{"formula": "Ti2HfPb3O9", "sg": "P4mm, No. 99", "xc": "LDA", "calculated energy gap [eV]": 1.7}
{"formula": "MnCoFe2", "sg": "P2/m, No. 10", "xc": "PET-OMat-S (machine-learned potential)", "shear modulus (VRH average) [GPa]": 79.73, "aggregate Young's modulus Y (VRH) [GPa]": 203.2, "polycrystalline Poisson's ratio ν (Hill average)": 0.274, "polycrystalline longitudinal sound velocity [km s⁻¹]": 5.567, "speed of sound (shear waves, polycrystal) [km s⁻¹]": 3.106, "Debye temperature Θ_D from the average sound velocity [K]": 458.4}
{"formula": "Li2ZnCrF7", "sg": "Ima2", "xc": "PBE+U", "max. atomic spin moment m_s [μ_B]": 2.920}
{"formula": "LuLaO3", "sg": "P63/mmc, No. 194", "xc": "PBEsol", "remark": "without LO-TO splitting", "maximum zone-center phonon frequency (no LO-TO splitting) [1/cm]": 585}
{"formula": "W2TaTi", "sg": "P4/mmm, No. 123", "xc": "SevenNet-0 (machine-learned potential)", "elastic modulus C44 [GPa]": 31.48, "polycrystalline Poisson's ratio ν (Hill average)": 0.417, "polycrystalline longitudinal sound velocity [km s⁻¹]": 4.154, "speed of sound (shear waves, polycrystal) [km s⁻¹]": 1.566, "Debye temperature Θ_D from the average sound velocity [K]": 207.7}
{"formula": "Sr2GaVO6", "sg": "Fm-3m", "xc": "PET-OMat-S+D3(BJ) (machine-learned potential)", "remark": "without LO-TO splitting", "maximum zone-center phonon frequency (no LO-TO splitting) [1/cm]": 805}
{"formula": "InSe", "sg": "P63/mmc, No. 194", "experimental value": "InSe (phase not stated): formation enthalpy -118 kJ/mol (powder, 298.15 K, uncertainty 13 kJ/mol, auxiliary data not documented, oxygen combustion calorimetry)", "xc": "PET-OMat-S (machine-learned potential)", "formation energy from the elements [eV atom⁻¹]": -0.4}
{"formula": "Cu3KO2", "sg": "R-3m, No. 166", "xc": "PBE+D3(BJ)", "remark": "doubtful: it includes the strain energy of another functional's geometry", "formation energy from the elements [eV atom⁻¹]": -0.5}